Computed values

- ferroelectric orthorhombic phase of HfO₂ with 12.5% Si on cation sites, the dopants filling neighbouring cation layers perpendicular to [100] one after another, supercell of Hf₂₈Si₄O₆₄, σ_ij = 0 for all components: r²SCAN+rVV10 mean q_B(Si) 3.29 e, mean q_B(Hf) 2.73 e, mean q_B(O) -1.40 e
- polar orthorhombic (Pca21) ZrO2 with Si on 6.25% of the cation sites, clamped to the polar phase's (111) plane at -1% biaxial strain, in its own lowest orientation, one quasi-random Zr30Si2O64 cell: r²SCAN+rVV10 mean q_B(Si) 3.31 e, mean q_B(Zr) 2.69 e, mean q_B(O) -1.36 e
- monoclinic (P21/c) HfO2 with Si on 6.25% of the cation sites, clamped to the polar phase's (001) plane at -2% biaxial strain, in its own lowest orientation, one quasi-random Hf30Si2O64 cell: r²SCAN+rVV10 mean q_B(Si) 3.29 e, mean q_B(Hf) 2.71 e, mean q_B(O) -1.38 e
- Si-substituted Hf₀.₅Zr₀.₅O₂ (monoclinic, P21/c) with a Si cation fraction of 6.25%, epitaxial constraint: polar phase (111), biaxial strain +1%, orientation of lowest energy for this phase, 1 SQS, Hf₁₅Zr₁₅Si₂O₆₄: r²SCAN+rVV10 (remark: the monoclinic phase is strongly distorted) mean q_B(Si) 3.30 e, mean q_B(Hf) 2.73 e, mean q_B(Zr) 2.69 e, mean q_B(O) -1.37 e
- P42/nmc-phase HfO₂ with 6.25% Si cation substitution and uncompensated vacancies on 1.56% of the O sites, unstressed, disorder represented by a single Hf₃₀Si₂O₆₃ quasirandom cell: r²SCAN+rVV10 (remark: the tetragonal cell is distorted, and is tetragonal only on average) mean q_B(Si) 3.31 e, mean q_B(Hf) 2.69 e, mean q_B(O) -1.39 e